DFT (r2SCAN) predicts that YHfNbO<sub>6</sub> (space group Pc, monoclinic) has an E<sub>f</sub> of -3.5 eV/atom.
HSE06+D3 predicts that Cu2I4Pd (space group I4/m) has an E<sub>f</sub> of -0.2 eV/atom.
DFT (r2SCAN) predicts that ScZrGe2 (space group Pmc21) has an E<sub>f</sub> of -0.9 eV/atom.
r2SCAN+U gives La<sub>2</sub>Mn<sub>7</sub>O<sub>10</sub> (space group I-4m2, tetragonal) an E<sub>f</sub> of -2.4 eV/atom.